## amorphous form of InGaZnO₄, Ga atom (bonded to 5 O; 3.80 Å from the defect) at an O vacancy holding one H (charge -1; as H on metal; the missing O was bonded to 1 In, 1 Ga and 1 Zn; nearest metals In at 1.9 Å, Ga at 2.1 Å, Zn at 2.1 Å, Ga at 2.8 Å and Ga at 3.2 Å)
r²SCAN results
remark: not checked against measurements; a learned potential made the glass; it may ionize in a larger cell; metals trap two of the electrons, and in HSE06 such forms are almost never as stable as charge +1; without the cell's charged background, about 0.2 eV higher per unit of positive charge; with the core hole its sign may differ
initial-state Ga 1s binding-energy shift (relative to its element's mean in the defect-free film): -0.19 eV
initial-state Ga 1s binding-energy shift (relative to the same atom without the defect): 0.03 eV